Crystal; Symmetry; Case; experimental value; Theory; Remark; Result
ScSeF; P63mc; -; -; DFT-r2SCAN; -; lowest zone-centre optic mode frequency (negative when imaginary) 68.74 cm-1
Ag₂AlGaO₄; R3̄m; -; -; DFT-HSE06; -; "elastic stiffness c33 473.9 GPa; elastic stiffness c44 15.74 GPa; Poisson's ratio (Voigt–Reuss–Hill average) 0.348"
Ba2LaIrO6; C2/m; +1% biaxial strain in the (001) plane; -; N12; -; "density of states within about 0.2 eV of the Fermi energy 0.388 states/eV per atom; spin polarisation in the vicinity of the Fermi level -95.37 %; maximum site-projected spin moment 1.111 μB"
Sc₂TaMn₂; Cmmm; -; -; DFT-HSE06; doubtful: it relaxed to a cell whose proportions differ from the given one's by over 8%; formation energy per atom 0.22 eV per atom
Cd3Hg5S7Se; P3m1; -; -; DFT-HSE06; -; computed E_g^dir 0.362 eV
Cu₃Pt₂Ni; P3m1; -; -; DFT (LDA); -; computed electronic band gap 0.00 eV
Al2InGaSe2S2; P1; -; -; HSE06+D3; -; total energy minus that of the Cm configuration in which 0% of pairs are unlike -7.385 meV/atom
LuHBrI; P3̄m1; P-3m1 order with 25% unlike pairs; -; r2SCAN+D3(BJ); -; total energy minus that of the P3̄m1 configuration in which 10% of pairs are unlike 0.140 meV/atom
Ca₂WTiO₆; C2/m; -; -; DFT-PBEsol; -; lowest zone-centre optic mode frequency (negative when imaginary) 93.14 cm-1
ZnGeP₂ (zinc germanium phosphide); R3m; -; ZnGeP2 (I-42d): formation enthalpy = -96.7 kJ/mol; DFT-r2SCAN; doubtful; formation energy per atom -0.19 eV per atom
Li₂CaAsP; Fmm2; Fmm2 order; -; DFT-r2SCAN; -; "mass density 2.943 g/cc; ⟨d_NN⟩ 2.573 angstrom; unit-cell parameter a 5.828 angstrom; cell parameter along the b axis 17.50 angstrom; unit-cell edge length c 10.62 angstrom"
FeCo3Si2; C2/m; C2/m order with 47% unlike pairs; -; DFT-PBEsol; -; V/N 10.5 Å^3/atom
Zr3Pd2Ni2Bi2As2; Pm; -; -; DFT-r2SCAN; -; formation energy per atom -0.65 eV per atom
C₂Cl₄N₃P; Cmcm; at 1.5 GPa; -; DFT (LDA); -; direction-averaged hole mass m_h (harmonic mean) 1.196 m_e
Ti₅Co₄Cu; P4/mmm; -; -; DFT-PBEsol; -; V/N 12.9 Å^3/atom
ordered ReSi₀.₅Ge₀.₅; P2₁; -; -; HISS; -; computed electronic band gap 0.00 eV